Calculated properties

We ran LAK on r²SCAN geometries on an In atom (bonded to 5 O; 3.86 Å from the defect) at an O vacancy holding two H (charge +2; as one H on metal and a hydroxyl; the missing O was bonded to 3 In; nearest metals In at 2.1 Å, In at 2.5 Å, Zn at 2.8 Å, In at 2.9 Å and Zn at 3.4 Å) in amorphous mixed oxide of indium, gallium and zinc in the atomic proportions 4:2:3 (remark: such values missed their lab check, which had only other elements; a learned potential made the glass) and found that its ¹¹⁵In NMR quadrupolar coupling parameter C_Q is 162 MHz.
When the hydrolysis of the Ge-H bond of Ge(GeH3)2(SiH3)-H (SiGe cluster model) in water (+3 explicit H2O, pure H2O, direct, no adduct) is calculated with ωB97M-V/SMD//B3LYP-D4 (remark: this method missed its lab check), the ΔG of the reactant complex vs. separated reactants (25 °C) is 21.5 kJ/mol, the free energy change at 25 °C from the separate reactants to the transition state for Ge-O bond making, Ge-H bond breaking and 4 H transfers is 195.3 kJ/mol and the Gibbs free energy of the product complex relative to the separated reactants at 25 °C is 26.2 kJ/mol.
We ran r²SCAN+rVV10 with HSE06 band edges on interstitial Si in wurtzite CdS (P63mc) (in the growth that favours it most, with chemical potentials relative to the elements of 0 eV for Si) (remark: a lower state may be missing; the guest may have taken a host atom's site; an unsure finite-size correction; not checked against measurements) and found that its E_form at the VBM (q = +4) is -1.76 eV.
When MoCl5 adsorbed on TiN(111), with a full layer of O in the places of the next N (coverage 1.08 per nm², intact) is calculated with r²SCAN+rVV10 (remark: an idealized termination; a bond of the surface opens), the adsorption-induced deformation energy of the surface is 1.87 eV, the adsorbate strain energy (distortion/interaction analysis) is 0.56 eV, the ΔE_int of the deformed adsorbate and slab is -4.30 eV, the adsorption energy contribution from nonlocal vdW correlation is -0.32 eV, the ZPE change on adsorption is 0.02 eV and the ω_max of the adsorbate (harmonic) is 438 cm-1.
We ran PBEsol on interstitial H at the coincidence interface of tetragonal MoSi2(110) with Ti(0001) (one solute atom per 0.71 nm², matched at 4:9 surface cells, rotated by 0.1°, Ti strained by 2.8% and 2.5%) (remark: the same calculation in r2SCAN missed its lab check; an idealized interface, with no sites tried inside the Ti; the conductor would break within itself first) and found that its change in Griffith work of interfacial separation per solute atom (Rice-Wang, negative if embrittling), solute on the MoSi2 fracture surface is 0.39 eV.
We ran transition-state theory on HSE06-D3(BJ)//r²SCAN+rVV10 on the ligand transfer F* + Hhfac → hfac* + HF, which hands hfac to a top Zr atom (originally bonded to 5 F and 3 O) on surface-fluorinated monoclinic ZrO2(-111) (F coverage: 18.0 atoms/nm²) (surface unit cell of 1.33 nm²) (remark: r2SCAN+rVV10 missed its lab check on barriers; a lower path may exist; the starting site has a lower form; the surface is metastable, as it has a lower form) and found that its log10 r (r in s⁻¹ per free site) from the gas phase at 1 Torr, 150 °C is -6.9, its log10 r (r in s⁻¹ per free site) from the gas phase at 1 Torr, 250 °C is -5.7, its log10 r (r in s⁻¹ per free site) from the gas phase at 1 Torr, 350 °C is -4.8, its log10 of the surface reaction rate constant in s⁻¹ at 150 °C, from the adsorbed state is -1.0, its log10 of the surface reaction rate constant in s⁻¹ at 250 °C, from the adsorbed state is 1.6 and its log10 of the surface reaction rate constant in s⁻¹ at 350 °C, from the adsorbed state is 3.4.
We ran DD-PBE0 on HSE06 geometries on a nearest-neighbor Vac_{Si}–O_{i} pair in Si (silicon) (charge -1, spin 1/2, about C2v symmetry, nucleus: Si with 4 Si at 2.36 to 2.37 Å, 3.97 Å from the atom with the most spin, mean of 2 alike) (remark: rough, as it's sensitive to the k-mesh; the isotropic part lacks core polarization) and found that its A_iso(²⁹Si) is -16.1 MHz and its axial component b of the ²⁹Si hyperfine tensor (A∥ = a + 2b) is -2.88 MHz.
When S_{O} in ZnO (zinc(II) oxide) (defect conc. 1E20/cm³, charge 0) is calculated with HSE06 (partly with r²SCAN force constants) + T-matrix and Boltzmann transport (remark: the same calculation in r2SCAN missed its lab check), the mode-averaged phonon-defect scattering rate at 1.5 THz with only the interatomic force constants (IFCs) perturbed is 0.69 ns⁻¹, the mode-averaged phonon-defect scattering rate at 2 THz with only the interatomic force constants (IFCs) perturbed is 3.8 ns⁻¹, the mode-averaged phonon-defect scattering rate at 3 THz with only the interatomic force constants (IFCs) perturbed is 39 ns⁻¹ and the mode-averaged phonon-defect scattering rate at 4 THz with only the interatomic force constants (IFCs) perturbed is 29 ns⁻¹.
We ran ωB97M-V/SMD//B3LYP-D4 on the Si(NHSiH3)2(OH)–OSiH3 molecule in water (prior to attack on the bond marked by the dash) and found that its Wiberg bond order between the central Si and the leaving O is 0.69, its IAO partial charge of the central Si is 1.85 e, its IAO partial charge of the leaving oxygen atom is -1.02 e, its orbital energy of the HOMO is -9.837 eV and its LUMO energy (may be a diffuse state) is 0.784 eV.
We ran HSE06 on As_{S} in 2H-tungsten disulphide (P63/mmc, No. 194) (remark: not checked against measurements) and found that its maximum stable charge state is 0.00 e and its lowest stable charge state q is -1 e.
When a polycrystalline iridium line, fcc, with a 1 nm non-conducting liner (aspect ratio 2, 295 K, diffuse walls, grain length = line width) is calculated with PBEsol + a Boltzmann-Landauer line model (remark: not checked against measurements; some of the line model's inputs missed their lab checks), the line resistance per unit length at 8 nm trench width is 2030 Ω/μm, the line resistance per unit length at 10 nm trench width is 974 Ω/μm, the line resistance per unit length at 15 nm trench width is 285 Ω/μm, the line resistance per unit length at 20 nm trench width is 127 Ω/μm, the line resistance per unit length at 50 nm trench width is 12.6 Ω/μm and the line resistance per unit length at 12 nm trench width is 552 Ω/μm.
When EtCOOH adsorbed on fluorinated monoclinic HfO2(-111), with 18.3 F per nm² (molecularly adsorbed at 0.76 per nm²) is calculated with r²SCAN+rVV10 (remark: not checked against measurements; the surface is metastable, as it has a lower form; a bond of the surface opens), the adsorption energy E_ads (negative = exothermic) is -1.56 eV.